First-principles data

## MgRhCoSi in #216, neutral antisite Mg on the Co sublattice (MgCo), 32 atoms per supercell, pure elements as reference
MS-B86bl results
remark: doubtful: it includes the strain energy of another functional's geometry
energy of formation: 1.84 eV

## Zr2NbAu in #123, neutral antisite Au on the Nb sublattice (AuNb), 32 atoms per supercell, pure elements as reference
BEEF-vdW results
remark: doubtful: it includes the strain energy of another functional's geometry
energy of formation: -0.55 eV